Task: estimate the r2SCAN+rVV10 result for Ge2W8Se13S16 [P-1].
Answer: crystal density 6.11 g cm⁻³, decomposition energy ΔEd (compound minus competing phases) 56 meV/atom and atomization energy per atom 4.65 eV atom⁻¹

Q: What does hybrid DFT (HSE06) give for SrTe2O7 [Imma]?
A: The computed minimum vertical gap between the valence and conduction bands is 2.86 eV.

Task: estimate the DFT (r2SCAN) result for a neutral O vacancy defect in Ni5Nb3O12 [R3].
Answer: M_tot(with vacancy) − M_tot(pristine) -0.09 μ_B

Q: What does G0W0@r2SCAN (with r2SCAN's spin-orbit coupling added) give for B8 MgTe?
A: The computed direct QP gap (G₀W₀+SOC) is 3.16 eV and the computed offset of the smallest direct gap above the band gap in G0W0 with SOC is 1.33 eV.

Q: What does r2SCAN+rVV10 give for half-Heusler TiPtGe?
A: The bulk modulus B is 172 GPa.

Task: estimate the hybrid DFT (HSE06) result for KDySe2 [R-3m].
Answer: crystal density 5.13 g cm⁻³ and decomposition energy ΔEd (compound minus competing phases) -181 meV/atom

Q: What does r2SCAN+rVV10 give for Ag2Hg2PdF18 [P-3]?
A: The shear modulus μ is 7 GPa and the tensile modulus is 18 GPa.

Task: estimate the DFT (r2SCAN) result for CuVMo3S8 [P21/c].
Answer: shear modulus μ 42 GPa and tensile modulus 104 GPa

Task: estimate the r2SCAN+rVV10 result for NiTiF8 [Pnma].
Answer: ΔEf -2.6 eV atom⁻¹

Task: estimate the DFT (r2SCAN) result for ZnGa2SiAs4 [P-42m].
Answer: computed E_gap 0.7 eV

Task: estimate the DFT (r2SCAN) result for PbO [Cmcm].
Answer: magnetic moment per atom 0.0 μB per atom

Q: What does DFT (r2SCAN) give for Pd8InB [P-31m]?
A: The bulk modulus B is 170 GPa.